formula  symmetry  method  result  measured
YBCO (Ba2YCu3O7)  -  r²SCAN+rVV10  ρ_calc 6.52 g/cm3; E_hull (compound itself excluded from the hull) 0 meV per atom; atomization energy per atom 5.29 eV atom⁻¹; electronic density of states at the Fermi level N(EF) 0.19 per eV per atom  density 6.38 g/cm³ (X-ray density)
LuScRh8B8  P-4m2  r2SCAN  ρ_calc 9.19 g/cm3; E_hull (compound itself excluded from the hull) 40 meV per atom; atomization energy per atom 6.24 eV atom⁻¹; electronic density of states at the Fermi level N(EF) 0.46 per eV per atom  -
Y3Al4  Immm  r2SCAN  ρ_calc 3.86 g/cm3; E_hull (compound itself excluded from the hull) 26 meV per atom; atomization energy per atom 4.33 eV atom⁻¹; electronic density of states at the Fermi level N(EF) 0.48 per eV per atom  -
CaB2C4  Amm2  r²SCAN+rVV10  ρ_calc 2.32 g/cm3; E_hull (compound itself excluded from the hull) -3 meV per atom; atomization energy per atom 6.83 eV atom⁻¹  -
Y12Cu5In  Immm  PBEsol  ρ_calc 5.58 g/cm3; E_hull (compound itself excluded from the hull) 5 meV per atom; electronic density of states at the Fermi level N(EF) 0.85 per eV per atom  -
Sc4AsSe2  Cmcm  r2SCAN  ρ_calc 4.67 g/cm3; E_hull (compound itself excluded from the hull) 86 meV per atom; atomization energy per atom 4.88 eV atom⁻¹; electronic density of states at the Fermi level N(EF) 0.67 per eV per atom  -
Y2OS2  P21/c  r2SCAN  ρ_calc 4.43 g/cm3; E_hull (compound itself excluded from the hull) 12 meV per atom; atomization energy per atom 6.34 eV atom⁻¹  -
Bi3AlS6  P21/m  r²SCAN+rVV10  ρ_calc 5.54 g/cm3; E_hull (compound itself excluded from the hull) 66 meV per atom; atomization energy per atom 3.57 eV atom⁻¹  -
Sm16MoZn7Sb32  I-42m  r²SCAN+rVV10  ρ_calc 7.57 g/cm3; E_hull (compound itself excluded from the hull) 32 meV per atom; electronic density of states at the Fermi level N(EF) 0.24 per eV per atom  -
TiCoRuAl  F-43m  r2SCAN  ρ_calc 7.53 g/cm3; E_hull (compound itself excluded from the hull) -24 meV per atom; atomization energy per atom 5.57 eV atom⁻¹  -
LaMo6Se4S4  P1  r2SCAN  ρ_calc 6.38 g/cm3; E_hull (compound itself excluded from the hull) 6 meV per atom; atomization energy per atom 4.99 eV atom⁻¹; electronic density of states at the Fermi level N(EF) 0.52 per eV per atom  -
IrAl31Bi16Sb16  C2  r²SCAN+rVV10  ρ_calc 5.40 g/cm3; E_hull (compound itself excluded from the hull) 99 meV per atom; atomization energy per atom 3.33 eV atom⁻¹  -
Fe3B2  Cmmm  r2SCAN  ρ_calc 6.99 g/cm3; E_hull (compound itself excluded from the hull) 29 meV per atom; atomization energy per atom 5.50 eV atom⁻¹; electronic density of states at the Fermi level N(EF) 0.41 per eV per atom  -
Bi6O8S  R-3  r2SCAN  ρ_calc 8.37 g/cm3; atomization energy per atom 3.80 eV atom⁻¹  -
BaMg2O3  C2/m  r2SCAN  ρ_calc 4.04 g/cm3; E_hull (compound itself excluded from the hull) 163 meV per atom; atomization energy per atom 5.07 eV atom⁻¹  -
Ba12La8ZrTi7Nb8O60  P3m1  r2SCAN  ρ_calc 6.25 g/cm3; E_hull (compound itself excluded from the hull) 31 meV per atom; atomization energy per atom 6.68 eV atom⁻¹  -
In2AlAsSe3  Cm  r²SCAN+rVV10  ρ_calc 4.96 g/cm3; E_hull (compound itself excluded from the hull) 34 meV per atom; atomization energy per atom 3.56 eV atom⁻¹  -
VCoP  Pnma  r²SCAN+rVV10  ρ_calc 6.91 g/cm3; E_hull (compound itself excluded from the hull) -154 meV per atom; atomization energy per atom 5.34 eV atom⁻¹; electronic density of states at the Fermi level N(EF) 0.08 per eV per atom  -
Zr7TcO16  P1  r2SCAN  ρ_calc 6.01 g/cm3; E_hull (compound itself excluded from the hull) 51 meV per atom; atomization energy per atom 7.25 eV atom⁻¹  -
Ti5S2  C2/c  r2SCAN  ρ_calc 4.72 g/cm3; E_hull (compound itself excluded from the hull) 77 meV per atom; atomization energy per atom 5.16 eV atom⁻¹; electronic density of states at the Fermi level N(EF) 0.78 per eV per atom  -
Bi24PdSb7S48  P1  r²SCAN+rVV10  ρ_calc 5.99 g/cm3; E_hull (compound itself excluded from the hull) 51 meV per atom; atomization energy per atom 3.28 eV atom⁻¹  -
CaAl2Si2  P-3m1  r2SCAN  ρ_calc 2.37 g/cm3; E_hull (compound itself excluded from the hull) -71 meV per atom; electronic density of states at the Fermi level N(EF) 0.09 per eV per atom  -
Sr2Cu9Al  Cmmm  r2SCAN  ρ_calc 6.68 g/cm3; E_hull (compound itself excluded from the hull) 23 meV per atom; atomization energy per atom 3.61 eV atom⁻¹; electronic density of states at the Fermi level N(EF) 0.45 per eV per atom  -
Ta  Im-3m  r²SCAN+rVV10  ρ_calc 16.80 g/cm3; atomization energy per atom 8.34 eV atom⁻¹; electronic density of states at the Fermi level N(EF) 1.211 per eV per atom  density 16600 kg/m³, or 16.6 g/cm³ (at STP), cohesive energy 8.12 eV per atom (heat of sublimation)